Relaxed structures from a DFT study of these cases:
- a 2-atom Nb cluster on bare β-Si3N4(0001)
- a single Nb adatom on bare β-Si3N4(0001)
- a 3-atom Nb cluster on bare β-Si3N4(0001)
- a 4-atom Nb cluster on bare β-Si3N4(0001)
- a 5-atom Nb cluster on bare β-Si3N4(0001)
- a 6-atom Nb cluster on bare β-Si3N4(0001)

They can include metastable forms and reference structures, such as a clean host or a free molecule. Learned potentials proposed many of the starting structures, and made any amorphous part.

A slab (H18N60Nb6Si45, net moment 2 μB), relaxed in r2SCAN+rVV10 with the first 60 atoms held:
129
Lattice="13.1581 0 0 -6.5791 11.3953 0 0 0 25.8" pbc="T T F"
H 10.907 0.976 2
H 6.859 1.36 2
H 1.971 1.461 2
H 4.328 4.775 2
H 0.28 5.159 2
H 8.55 5.26 2
H -2.251 8.573 2
H 6.859 8.957 2
H 1.971 9.058 2
H 4.547 1.866 2.36
H -0.658 2.726 2.36
H 9.269 3.005 2.36
H -2.032 5.664 2.36
H 5.922 6.525 2.36
H 2.69 6.803 2.36
H 4.547 9.463 2.36
H -0.657 10.323 2.36
H -3.889 10.601 2.36
N 8.772 0 3.197
Si 10.487 0.212 3.197
Si 7.731 1.379 3.197
Si 1.52 2.207 3.197
N -0.204 2.392 3.197
N 4.609 2.426 3.197
N 8.752 2.779 3.197
N 2.193 3.798 3.197
Si 3.908 4.011 3.197
Si 1.152 5.177 3.197
Si 8.099 6.006 3.197
N -1.97 6.225 3.197
N 6.376 6.19 3.197
N 2.173 6.577 3.197
N -4.386 7.597 3.197
Si -2.672 7.809 3.197
Si 7.731 8.975 3.197
Si 1.52 9.804 3.197
N -0.204 9.989 3.197
N 4.609 10.023 3.197
N -4.406 10.375 3.197
N 4.386 0 4.649
N 10.985 1.02 4.649
N 1.97 1.372 4.649
N 6.782 1.406 4.649
Si 5.059 1.591 4.649
Si -1.152 2.42 4.649
Si 9.251 3.586 4.649
N -2.193 3.798 4.649
N 4.406 4.818 4.649
N 0.203 5.205 4.649
N 8.549 5.171 4.649
Si -1.52 5.39 4.649
Si 5.427 6.218 4.649
Si 2.672 7.384 4.649
N 4.386 7.597 4.649
N -2.173 8.617 4.649
N 1.97 8.969 4.649
N 6.782 9.003 4.649
Si 5.059 9.188 4.649
Si -1.152 10.017 4.649
Si -3.908 11.183 4.649
Si 10.491 0.177 6.094
Si 7.733 1.374 6.116
Si 1.516 2.201 6.11
N -0.205 2.398 6.078
N 4.647 2.408 6.132
N 8.766 2.766 6.06
N 2.189 3.79 6.097
Si 3.911 3.979 6.082
Si 1.194 5.2 6.051
Si 8.058 6.016 6.1
N 6.338 6.162 6.121
N -1.933 6.251 6.085
N 2.153 6.631 6.113
N -4.386 7.598 6.129
Si -2.678 7.821 6.085
Si 7.732 8.996 6.12
Si 1.489 9.789 6.085
N -0.245 9.949 6.131
N 4.623 9.997 6.102
N -4.389 10.395 6.12
N 2.181 11.382 6.13
Si 9.254 3.639 7.435
N 10.988 1.018 7.509
Si -1.166 2.4 7.498
N -2.172 3.844 7.522
N 4.231 4.857 7.502
N 0.234 5.159 7.504
N 8.563 5.186 7.515
Si -1.448 5.435 7.523
N 1.92 1.396 7.594
N 6.88 1.474 7.627
Si 5.366 6.156 7.598
N -2.224 8.56 7.624
N 6.784 8.922 7.56
N 2.052 9.045 7.556
Si 5.062 9.141 7.574
Si -3.895 11.207 7.614
N 4.408 0.025 7.659
Si 5.13 1.616 7.656
Si 2.651 7.402 7.655
N 4.383 7.566 7.651
Si -1.147 9.996 7.689
Si 1.359 5.213 8.775
Si -2.855 7.475 8.792
Si 1.434 10.089 8.767
N 9.095 2.796 8.92
N -0.364 2.591 8.995
N 4.785 2.612 9.011
Si 3.803 4.024 8.987
N 6.335 5.809 8.99
N -2.022 6.044 9.024
N 2.149 6.586 9.039
N -0.155 10.036 9.033
N 4.568 10.009 8.959
N -4.407 10.325 8.988
Si 10.638 0.268 9.068
Si 7.84 1.566 9.123
Si 1.34 2.134 9.106
Si 8.06 5.751 9.134
Si 7.656 8.988 9.103
N 2.094 3.755 9.236
N 8.855 0.092 9.255
N 8.684 7.471 9.264
Nb 10.761 3.851 9.788
Nb 6.052 4.024 9.949
Nb 5.702 10.071 10.605
Nb -5.28 11.32 10.561
Nb -0.788 1.44 10.709
Nb 8.388 3.602 10.739

A slab (H18N60Nb6Si45, net moment 2 μB), relaxed in r2SCAN+rVV10 with the first 60 atoms held:
129
Lattice="13.1581 0 0 -6.5791 11.3953 0 0 0 25.8" pbc="T T F"
H 10.907 0.976 2
H 6.859 1.36 2
H 1.971 1.461 2
H 4.328 4.775 2
H 0.28 5.159 2
H 8.55 5.26 2
H -2.251 8.573 2
H 6.859 8.957 2
H 1.971 9.058 2
H 4.547 1.866 2.36
H -0.658 2.726 2.36
H 9.269 3.005 2.36
H -2.032 5.664 2.36
H 5.922 6.525 2.36
H 2.69 6.803 2.36
H 4.547 9.463 2.36
H -0.657 10.323 2.36
H -3.889 10.601 2.36
N 8.772 0 3.197
Si 10.487 0.212 3.197
Si 7.731 1.379 3.197
Si 1.52 2.207 3.197
N -0.204 2.392 3.197
N 4.609 2.426 3.197
N 8.752 2.779 3.197
N 2.193 3.798 3.197
Si 3.908 4.011 3.197
Si 1.152 5.177 3.197
Si 8.099 6.006 3.197
N -1.97 6.225 3.197
N 6.376 6.19 3.197
N 2.173 6.577 3.197
N -4.386 7.597 3.197
Si -2.672 7.809 3.197
Si 7.731 8.975 3.197
Si 1.52 9.804 3.197
N -0.204 9.989 3.197
N 4.609 10.023 3.197
N -4.406 10.375 3.197
N 4.386 0 4.649
N 10.985 1.02 4.649
N 1.97 1.372 4.649
N 6.782 1.406 4.649
Si 5.059 1.591 4.649
Si -1.152 2.42 4.649
Si 9.251 3.586 4.649
N -2.193 3.798 4.649
N 4.406 4.818 4.649
N 0.203 5.205 4.649
N 8.549 5.171 4.649
Si -1.52 5.39 4.649
Si 5.427 6.218 4.649
Si 2.672 7.384 4.649
N 4.386 7.597 4.649
N -2.173 8.617 4.649
N 1.97 8.969 4.649
N 6.782 9.003 4.649
Si 5.059 9.188 4.649
Si -1.152 10.017 4.649
Si -3.908 11.183 4.649
Si 10.521 0.205 6.12
Si 7.757 1.415 6.072
Si 1.502 2.223 6.094
N -0.219 2.402 6.097
N 4.615 2.39 6.121
N 8.761 2.818 6.119
N 2.206 3.798 6.131
Si 3.927 4.001 6.118
Si 1.157 5.191 6.076
Si 8.063 6 6.076
N -1.941 6.218 6.105
N 6.343 6.187 6.11
N 2.153 6.607 6.105
N 8.753 7.589 6.133
Si -2.671 7.777 6.095
Si 7.731 8.971 6.112
Si 1.558 9.816 6.108
N -0.169 10.007 6.058
N 4.616 10.006 6.1
N -4.387 10.367 6.071
N 8.799 0.032 6.152
N 1.916 1.319 7.526
N 6.798 1.376 7.537
N 0.202 5.081 7.527
N 8.577 5.224 7.54
N -2.203 8.644 7.5
Si -1.078 9.924 7.49
Si -3.865 11.184 7.483
N 11.103 0.983 7.592
Si 5.093 1.611 7.608
Si -1.175 2.515 7.566
Si 9.236 3.628 7.648
N -2.206 3.851 7.64
N 4.412 4.771 7.583
Si 5.414 6.194 7.645
Si 2.623 7.396 7.639
N 4.356 7.575 7.597
N 1.949 9.014 7.584
Si 5.029 9.128 7.571
N 6.805 9.136 7.592
Si -1.518 5.464 7.668
N -2.151 11.36 7.681
Nb -6.553 11.39 8.369
Si 7.958 1.419 8.789
Si 1.371 5.187 8.755
Si 7.974 6.233 8.769
N -0.154 2.195 8.914
N 4.703 10.136 8.903
N -4.364 10.392 8.923
N 4.521 2.366 9.031
N 8.782 2.782 9.027
N -1.898 6.307 9.037
N 6.382 6.285 9.009
N 2.173 6.553 9.011
N -0.294 10.064 9.022
Si 3.935 4.008 9.088
Si -2.578 7.808 9.066
Si 1.412 9.79 9.078
Si 10.513 0.284 9.213
Si 1.591 2.087 9.187
N 2.168 3.761 9.205
N -4.348 7.617 9.224
N 2.166 11.393 9.235
Si 7.728 9.009 9.259
Nb -2.233 10.48 9.767
Nb 5.915 10.357 10.615
Nb 4.045 1.33 10.741
Nb 1.712 0.1 10.756
Nb -0.817 1.498 10.764

A slab (H18N60Nb6Si45), relaxed in r2SCAN+rVV10 with the first 60 atoms held:
129
Lattice="13.1581 0 0 -6.5791 11.3953 0 0 0 25.8" pbc="T T F"
H 10.907 0.976 2
H 6.859 1.36 2
H 1.971 1.461 2
H 4.328 4.775 2
H 0.28 5.159 2
H 8.55 5.26 2
H -2.251 8.573 2
H 6.859 8.957 2
H 1.971 9.058 2
H 4.547 1.866 2.36
H -0.658 2.726 2.36
H 9.269 3.005 2.36
H -2.032 5.664 2.36
H 5.922 6.525 2.36
H 2.69 6.803 2.36
H 4.547 9.463 2.36
H -0.657 10.323 2.36
H -3.889 10.601 2.36
N 8.772 0 3.197
Si 10.487 0.212 3.197
Si 7.731 1.379 3.197
Si 1.52 2.207 3.197
N -0.204 2.392 3.197
N 4.609 2.426 3.197
N 8.752 2.779 3.197
N 2.193 3.798 3.197
Si 3.908 4.011 3.197
Si 1.152 5.177 3.197
Si 8.099 6.006 3.197
N -1.97 6.225 3.197
N 6.376 6.19 3.197
N 2.173 6.577 3.197
N -4.386 7.597 3.197
Si -2.672 7.809 3.197
Si 7.731 8.975 3.197
Si 1.52 9.804 3.197
N -0.204 9.989 3.197
N 4.609 10.023 3.197
N -4.406 10.375 3.197
N 4.386 0 4.649
N 10.985 1.02 4.649
N 1.97 1.372 4.649
N 6.782 1.406 4.649
Si 5.059 1.591 4.649
Si -1.152 2.42 4.649
Si 9.251 3.586 4.649
N -2.193 3.798 4.649
N 4.406 4.818 4.649
N 0.203 5.205 4.649
N 8.549 5.171 4.649
Si -1.52 5.39 4.649
Si 5.427 6.218 4.649
Si 2.672 7.384 4.649
N 4.386 7.597 4.649
N -2.173 8.617 4.649
N 1.97 8.969 4.649
N 6.782 9.003 4.649
Si 5.059 9.188 4.649
Si -1.152 10.017 4.649
Si -3.908 11.183 4.649
Si 10.461 0.198 6.083
Si 7.716 1.376 6.119
Si 1.549 2.229 6.104
N -0.189 2.406 6.073
N 4.624 2.397 6.109
N 8.752 2.769 6.064
N 2.231 3.829 6.14
Si 3.959 4.006 6.144
Si 1.197 5.206 6.058
Si 8.052 5.999 6.118
N -1.929 6.223 6.105
N 6.337 6.194 6.102
N 2.178 6.628 6.122
N -4.367 7.566 6.13
Si -2.668 7.797 6.079
Si 7.737 8.952 6.1
Si 1.486 9.788 6.082
N -0.243 9.944 6.123
N 4.64 10.038 6.107
N -4.409 10.367 6.094
N 2.155 11.381 6.126
N 10.849 1.132 7.453
N 2.026 1.413 7.532
Si -1.17 2.396 7.482
Si 9.246 3.582 7.478
N 0.237 5.113 7.512
N 6.793 8.805 7.512
Si 5.032 1.504 7.577
N 6.801 1.51 7.602
N -2.176 3.827 7.635
N 4.495 4.792 7.631
N 8.495 5.131 7.565
Si -1.438 5.422 7.561
Si 5.417 6.333 7.632
N -2.206 8.549 7.6
N 2.041 9.045 7.558
Si 5.127 9.25 7.605
Si -3.947 11.187 7.572
N -2.22 11.322 7.635
Si 2.654 7.415 7.664
N 4.362 7.693 7.695
Si -1.144 9.958 7.668
Nb 6.537 3.84 8.438
Si 1.399 5.143 8.764
Si -2.779 7.504 8.808
Si 1.423 10.063 8.771
N -0.251 2.272 8.918
N 4.692 2.486 8.908
N 8.714 2.851 8.945
N 6.41 6.07 8.936
N -4.701 10.43 8.903
N 5.027 10.405 8.921
N -1.973 6.081 9.047
N 2.18 6.527 9.004
N -0.168 10.03 9.023
Si 10.584 0.429 9.054
Si 1.481 2.032 9.106
Si 7.658 8.898 9.069
N 2.113 3.701 9.246
N 8.864 0.036 9.252
Si 7.655 1.425 9.292
Si 3.898 4.019 9.277
Si 8.043 5.884 9.266
N 8.783 7.548 9.292
Nb 6.742 11.1 9.809
Nb 10.538 3.972 9.868
Nb 11.87 2.194 10.627
Nb 5.866 2.977 10.576
Nb 8.263 3.81 10.865

A slab (H18N60Nb6Si45, net moment 2 μB), relaxed in PBEsol with the first 60 atoms held:
129
Lattice="13.1581 0 0 -6.5791 11.3953 0 0 0 25.8" pbc="T T F"
H 10.907 0.976 2
H 6.859 1.36 2
H 1.971 1.461 2
H 4.328 4.775 2
H 0.28 5.159 2
H 8.55 5.26 2
H -2.251 8.573 2
H 6.859 8.957 2
H 1.971 9.058 2
H 4.547 1.866 2.36
H -0.658 2.726 2.36
H 9.269 3.005 2.36
H -2.032 5.664 2.36
H 5.922 6.525 2.36
H 2.69 6.803 2.36
H 4.547 9.463 2.36
H -0.657 10.323 2.36
H -3.889 10.601 2.36
N 8.772 0 3.197
Si 10.487 0.212 3.197
Si 7.731 1.379 3.197
Si 1.52 2.207 3.197
N -0.204 2.392 3.197
N 4.609 2.426 3.197
N 8.752 2.779 3.197
N 2.193 3.798 3.197
Si 3.908 4.011 3.197
Si 1.152 5.177 3.197
Si 8.099 6.006 3.197
N -1.97 6.225 3.197
N 6.376 6.19 3.197
N 2.173 6.577 3.197
N -4.386 7.597 3.197
Si -2.672 7.809 3.197
Si 7.731 8.975 3.197
Si 1.52 9.804 3.197
N -0.204 9.989 3.197
N 4.609 10.023 3.197
N -4.406 10.375 3.197
N 4.386 0 4.649
N 10.985 1.02 4.649
N 1.97 1.372 4.649
N 6.782 1.406 4.649
Si 5.059 1.591 4.649
Si -1.152 2.42 4.649
Si 9.251 3.586 4.649
N -2.193 3.798 4.649
N 4.406 4.818 4.649
N 0.203 5.205 4.649
N 8.549 5.171 4.649
Si -1.52 5.39 4.649
Si 5.427 6.218 4.649
Si 2.672 7.384 4.649
N 4.386 7.597 4.649
N -2.173 8.617 4.649
N 1.97 8.969 4.649
N 6.782 9.003 4.649
Si 5.059 9.188 4.649
Si -1.152 10.017 4.649
Si -3.908 11.183 4.649
Si 10.492 0.18 6.101
Si 7.725 1.366 6.126
Si 1.52 2.199 6.116
N -0.201 2.404 6.082
N 4.649 2.407 6.141
N 8.759 2.76 6.059
N 2.19 3.791 6.108
Si 3.913 3.982 6.088
Si 1.19 5.199 6.058
Si 8.062 6.016 6.107
N 6.339 6.162 6.126
N -1.932 6.256 6.089
N 2.151 6.633 6.12
N -4.385 7.601 6.14
Si -2.676 7.829 6.095
Si 7.727 8.996 6.128
Si 1.492 9.781 6.095
N -0.246 9.947 6.139
N 4.622 9.997 6.107
N -4.388 10.394 6.128
N 2.182 11.377 6.145
Si 9.241 3.636 7.437
N 11 1.02 7.518
Si -1.163 2.411 7.507
N -2.181 3.843 7.52
N 4.227 4.866 7.511
N 0.227 5.156 7.514
N 8.563 5.193 7.53
Si -1.46 5.438 7.534
N 1.918 1.395 7.604
N 6.884 1.473 7.646
Si 5.375 6.161 7.607
N -2.22 8.561 7.643
N 6.779 8.919 7.57
N 2.062 9.035 7.569
Si 5.054 9.147 7.586
Si -3.895 11.205 7.626
N 4.409 0.027 7.676
Si 5.132 1.621 7.671
Si 2.654 7.384 7.669
N 4.384 7.566 7.668
Si -1.138 10 7.704
Si 1.356 5.189 8.79
Si -2.879 7.468 8.8
Si 1.449 10.103 8.771
N 9.108 2.789 8.93
N -0.371 2.628 9.022
N 4.807 2.625 9.033
Si 3.806 4.033 9
N 6.34 5.8 9.005
N -2.049 6.023 9.049
N 4.583 10.019 8.983
N -4.42 10.333 9.011
Si 10.65 0.292 9.089
Si 1.336 2.114 9.126
N 2.17 6.558 9.065
Si 7.631 8.996 9.124
N -0.146 10.053 9.057
Si 7.833 1.567 9.162
Si 8.077 5.734 9.174
N 8.871 0.1 9.285
N 2.1 3.733 9.269
N 8.664 7.476 9.303
Nb 10.719 3.846 9.76
Nb 6.081 4.033 9.944
Nb 5.699 10.114 10.631
Nb -5.316 11.325 10.556
Nb -0.806 1.479 10.706
Nb 8.366 3.611 10.743

A slab (H18N60Nb6Si45, net moment 2 μB), relaxed in rev-vdW-DF2 with the first 60 atoms held:
129
Lattice="13.1581 0 0 -6.5791 11.3953 0 0 0 25.8" pbc="T T F"
H 10.907 0.976 2
H 6.859 1.36 2
H 1.971 1.461 2
H 4.328 4.775 2
H 0.28 5.159 2
H 8.55 5.26 2
H -2.251 8.573 2
H 6.859 8.957 2
H 1.971 9.058 2
H 4.547 1.866 2.36
H -0.658 2.726 2.36
H 9.269 3.005 2.36
H -2.032 5.664 2.36
H 5.922 6.525 2.36
H 2.69 6.803 2.36
H 4.547 9.463 2.36
H -0.657 10.323 2.36
H -3.889 10.601 2.36
N 8.772 0 3.197
Si 10.487 0.212 3.197
Si 7.731 1.379 3.197
Si 1.52 2.207 3.197
N -0.204 2.392 3.197
N 4.609 2.426 3.197
N 8.752 2.779 3.197
N 2.193 3.798 3.197
Si 3.908 4.011 3.197
Si 1.152 5.177 3.197
Si 8.099 6.006 3.197
N -1.97 6.225 3.197
N 6.376 6.19 3.197
N 2.173 6.577 3.197
N -4.386 7.597 3.197
Si -2.672 7.809 3.197
Si 7.731 8.975 3.197
Si 1.52 9.804 3.197
N -0.204 9.989 3.197
N 4.609 10.023 3.197
N -4.406 10.375 3.197
N 4.386 0 4.649
N 10.985 1.02 4.649
N 1.97 1.372 4.649
N 6.782 1.406 4.649
Si 5.059 1.591 4.649
Si -1.152 2.42 4.649
Si 9.251 3.586 4.649
N -2.193 3.798 4.649
N 4.406 4.818 4.649
N 0.203 5.205 4.649
N 8.549 5.171 4.649
Si -1.52 5.39 4.649
Si 5.427 6.218 4.649
Si 2.672 7.384 4.649
N 4.386 7.597 4.649
N -2.173 8.617 4.649
N 1.97 8.969 4.649
N 6.782 9.003 4.649
Si 5.059 9.188 4.649
Si -1.152 10.017 4.649
Si -3.908 11.183 4.649
Si 10.494 0.181 6.107
Si 7.725 1.371 6.132
Si 1.519 2.197 6.122
N -0.204 2.401 6.088
N 4.65 2.407 6.146
N 8.763 2.764 6.069
N 2.19 3.789 6.11
Si 3.914 3.983 6.095
Si 1.19 5.199 6.064
Si 8.061 6.011 6.115
N 6.337 6.159 6.133
N -1.934 6.252 6.095
N 2.152 6.634 6.125
N -4.387 7.599 6.143
Si -2.676 7.826 6.099
Si 7.726 8.997 6.133
Si 1.492 9.784 6.1
N -0.246 9.948 6.144
N 4.625 9.996 6.114
N -4.388 10.396 6.133
N 2.182 11.381 6.146
N 10.996 1.016 7.533
Si -1.161 2.405 7.519
Si 9.243 3.633 7.456
N -2.178 3.843 7.541
N 4.226 4.864 7.524
N 0.231 5.158 7.524
N 8.561 5.189 7.545
Si -1.455 5.439 7.543
N 1.914 1.395 7.617
Si 5.373 6.158 7.619
N -2.22 8.56 7.649
N 6.785 8.921 7.584
N 2.056 9.04 7.579
Si 5.059 9.148 7.598
Si -3.897 11.205 7.637
N 4.409 0.027 7.685
N 6.884 1.476 7.658
Si 5.131 1.624 7.683
Si 2.65 7.391 7.678
N 4.383 7.568 7.676
Si -1.141 9.997 7.714
Si 1.337 5.207 8.824
Si -2.852 7.484 8.838
Si 1.443 10.08 8.81
N -0.372 2.606 9.037
N 4.793 2.622 9.05
N 9.105 2.788 8.955
Si 3.801 4.04 9.025
N 6.336 5.805 9.027
N 4.592 10.015 9.004
N -4.418 10.335 9.03
Si 10.648 0.283 9.109
Si 1.341 2.118 9.147
N -2.027 6.032 9.065
N 2.162 6.575 9.082
Si 7.639 8.99 9.143
N -0.157 10.041 9.078
Si 7.826 1.563 9.183
Si 8.076 5.739 9.19
N 8.864 0.089 9.301
N 2.09 3.746 9.281
N 8.681 7.476 9.313
Nb 10.737 3.848 9.803
Nb 6.063 4.034 9.991
Nb -5.294 11.322 10.606
Nb 5.704 10.09 10.672
Nb -0.808 1.472 10.752
Nb 8.378 3.617 10.787

A slab (H18N60Nb6Si45, net moment 2 μB), relaxed in PBEsol with the first 60 atoms held:
129
Lattice="13.1581 0 0 -6.5791 11.3953 0 0 0 25.8" pbc="T T F"
H 10.907 0.976 2
H 6.859 1.36 2
H 1.971 1.461 2
H 4.328 4.775 2
H 0.28 5.159 2
H 8.55 5.26 2
H -2.251 8.573 2
H 6.859 8.957 2
H 1.971 9.058 2
H 4.547 1.866 2.36
H -0.658 2.726 2.36
H 9.269 3.005 2.36
H -2.032 5.664 2.36
H 5.922 6.525 2.36
H 2.69 6.803 2.36
H 4.547 9.463 2.36
H -0.657 10.323 2.36
H -3.889 10.601 2.36
N 8.772 0 3.197
Si 10.487 0.212 3.197
Si 7.731 1.379 3.197
Si 1.52 2.207 3.197
N -0.204 2.392 3.197
N 4.609 2.426 3.197
N 8.752 2.779 3.197
N 2.193 3.798 3.197
Si 3.908 4.011 3.197
Si 1.152 5.177 3.197
Si 8.099 6.006 3.197
N -1.97 6.225 3.197
N 6.376 6.19 3.197
N 2.173 6.577 3.197
N -4.386 7.597 3.197
Si -2.672 7.809 3.197
Si 7.731 8.975 3.197
Si 1.52 9.804 3.197
N -0.204 9.989 3.197
N 4.609 10.023 3.197
N -4.406 10.375 3.197
N 4.386 0 4.649
N 10.985 1.02 4.649
N 1.97 1.372 4.649
N 6.782 1.406 4.649
Si 5.059 1.591 4.649
Si -1.152 2.42 4.649
Si 9.251 3.586 4.649
N -2.193 3.798 4.649
N 4.406 4.818 4.649
N 0.203 5.205 4.649
N 8.549 5.171 4.649
Si -1.52 5.39 4.649
Si 5.427 6.218 4.649
Si 2.672 7.384 4.649
N 4.386 7.597 4.649
N -2.173 8.617 4.649
N 1.97 8.969 4.649
N 6.782 9.003 4.649
Si 5.059 9.188 4.649
Si -1.152 10.017 4.649
Si -3.908 11.183 4.649
Si 10.525 0.214 6.13
Si 7.752 1.415 6.08
Si 1.507 2.218 6.104
N -0.215 2.405 6.099
N 4.612 2.392 6.125
N 8.765 2.815 6.125
N 2.209 3.797 6.147
Si 3.93 4.008 6.129
Si 1.154 5.186 6.084
Si 8.065 5.994 6.085
N -1.942 6.217 6.11
N 6.343 6.189 6.117
N 2.153 6.606 6.112
N 8.751 7.586 6.148
Si -2.672 7.78 6.1
Si 7.723 8.967 6.12
Si 1.564 9.817 6.115
N -0.166 10.012 6.065
N 4.61 10.007 6.106
N -4.386 10.358 6.071
N 8.801 0.035 6.17
N 1.899 1.307 7.545
N 6.79 1.371 7.548
N 0.195 5.074 7.535
N 8.582 5.211 7.55
N -2.201 8.649 7.506
Si -1.072 9.931 7.509
Si -3.875 11.174 7.492
N 11.123 0.981 7.601
Si 5.079 1.614 7.618
Si -1.155 2.519 7.581
N 4.418 4.777 7.601
Si 2.622 7.39 7.65
N 4.355 7.579 7.612
N 1.949 9.013 7.598
Si 5.026 9.138 7.582
N 6.802 9.144 7.605
Si 9.244 3.611 7.658
N -2.2 3.851 7.656
Si -1.525 5.471 7.681
Si 5.423 6.203 7.658
N -2.156 11.36 7.693
Nb -6.564 11.388 8.358
Si 7.965 1.399 8.796
Si 1.365 5.189 8.769
Si 7.991 6.24 8.775
N -0.127 2.17 8.921
N 4.726 10.161 8.921
N -4.388 10.386 8.939
N 4.485 2.364 9.037
N 8.805 2.759 9.047
N 6.391 6.316 9.032
N 2.18 6.557 9.041
Si 3.927 4.024 9.118
N -1.888 6.313 9.064
Si -2.566 7.825 9.078
Si 1.413 9.787 9.095
N -0.302 10.079 9.064
Si 10.536 0.327 9.249
Si 1.606 2.086 9.222
N 2.162 3.768 9.241
N -4.329 7.618 9.252
Si 7.708 8.99 9.287
N 2.18 11.381 9.28
Nb -2.257 10.509 9.758
Nb 5.894 10.298 10.637
Nb 3.994 1.341 10.731
Nb 1.716 0.065 10.756
Nb -0.711 1.38 10.77

A slab (H18N60Nb6Si45, net moment 2 μB), relaxed in rev-vdW-DF2 with the first 60 atoms held:
129
Lattice="13.1581 0 0 -6.5791 11.3953 0 0 0 25.8" pbc="T T F"
H 10.907 0.976 2
H 6.859 1.36 2
H 1.971 1.461 2
H 4.328 4.775 2
H 0.28 5.159 2
H 8.55 5.26 2
H -2.251 8.573 2
H 6.859 8.957 2
H 1.971 9.058 2
H 4.547 1.866 2.36
H -0.658 2.726 2.36
H 9.269 3.005 2.36
H -2.032 5.664 2.36
H 5.922 6.525 2.36
H 2.69 6.803 2.36
H 4.547 9.463 2.36
H -0.657 10.323 2.36
H -3.889 10.601 2.36
N 8.772 0 3.197
Si 10.487 0.212 3.197
Si 7.731 1.379 3.197
Si 1.52 2.207 3.197
N -0.204 2.392 3.197
N 4.609 2.426 3.197
N 8.752 2.779 3.197
N 2.193 3.798 3.197
Si 3.908 4.011 3.197
Si 1.152 5.177 3.197
Si 8.099 6.006 3.197
N -1.97 6.225 3.197
N 6.376 6.19 3.197
N 2.173 6.577 3.197
N -4.386 7.597 3.197
Si -2.672 7.809 3.197
Si 7.731 8.975 3.197
Si 1.52 9.804 3.197
N -0.204 9.989 3.197
N 4.609 10.023 3.197
N -4.406 10.375 3.197
N 4.386 0 4.649
N 10.985 1.02 4.649
N 1.97 1.372 4.649
N 6.782 1.406 4.649
Si 5.059 1.591 4.649
Si -1.152 2.42 4.649
Si 9.251 3.586 4.649
N -2.193 3.798 4.649
N 4.406 4.818 4.649
N 0.203 5.205 4.649
N 8.549 5.171 4.649
Si -1.52 5.39 4.649
Si 5.427 6.218 4.649
Si 2.672 7.384 4.649
N 4.386 7.597 4.649
N -2.173 8.617 4.649
N 1.97 8.969 4.649
N 6.782 9.003 4.649
Si 5.059 9.188 4.649
Si -1.152 10.017 4.649
Si -3.908 11.183 4.649
Si 10.524 0.214 6.134
Si 7.75 1.415 6.088
Si 1.508 2.217 6.11
N -0.217 2.401 6.106
N 4.611 2.389 6.131
N 8.764 2.817 6.131
N 2.209 3.797 6.148
Si 3.931 4.007 6.134
Si 1.154 5.188 6.09
Si 8.065 5.996 6.09
N -1.941 6.216 6.117
N 6.342 6.19 6.122
N 2.152 6.609 6.118
Si -2.669 7.781 6.108
Si 7.721 8.969 6.128
Si 1.561 9.815 6.121
N -0.17 10.011 6.071
N 4.614 10.007 6.111
N -4.386 10.364 6.08
N 8.799 0.034 6.17
N 8.752 7.589 6.151
N 0.2 5.075 7.546
N -2.198 8.639 7.524
Si -1.072 9.924 7.519
Si -3.872 11.172 7.507
N 11.111 0.985 7.612
N 1.909 1.313 7.558
N 6.79 1.378 7.558
Si 5.079 1.617 7.63
Si -1.159 2.519 7.591
N 4.418 4.774 7.611
N 8.578 5.217 7.559
N 4.354 7.578 7.62
N 1.949 9.018 7.608
Si 5.021 9.137 7.594
N 6.801 9.141 7.62
Si 9.237 3.617 7.669
N -2.204 3.85 7.662
Si -1.519 5.468 7.691
Si 5.422 6.199 7.667
Si 2.618 7.394 7.66
N -2.155 11.358 7.711
Nb -6.567 11.388 8.384
Si 7.933 1.419 8.839
Si 1.351 5.199 8.804
Si 7.99 6.22 8.811
N -0.134 2.179 8.942
N 4.706 10.157 8.938
N 6.387 6.311 9.047
N -4.382 10.386 8.961
N 4.5 2.367 9.059
N 8.791 2.777 9.067
Si 3.943 4.031 9.143
N -1.875 6.298 9.085
N 2.174 6.567 9.056
Si -2.553 7.813 9.111
Si 1.418 9.78 9.124
N -0.297 10.071 9.072
Si 1.605 2.097 9.233
Si 10.515 0.325 9.26
N 2.167 3.777 9.254
N -4.325 7.606 9.27
Si 7.718 8.983 9.313
N 2.163 11.394 9.29
Nb -2.243 10.5 9.798
Nb 5.885 10.312 10.665
Nb 1.73 0.09 10.793
Nb 4.046 1.346 10.784
Nb -0.747 1.406 10.808
